DFT results

When LaMg2Cu2Sn2 [R-3m] is calculated with r²SCAN, the states at Fermi level with spin-orbit coupling is 0.24 per eV per atom.
We ran r²SCAN on FeCoSi [P-62m] and found that its permittivity at 633 nm (ε1) is 0.99 and its permittivity at 633 nm (ε2) is 22.
We ran r²SCAN on La8Rh3Pt2 [C2/m] and found that its nearest neighbours (La–Rh) is 2.81 Å and its nearest neighbours (La–Pt) is 2.99 Å.
We ran r2SCAN+U on KFe2(HSeO3)(SeO3)3 [P2] and found that its energy above hull is 0.0 meV/atom and its density is 3.90 g/cm³.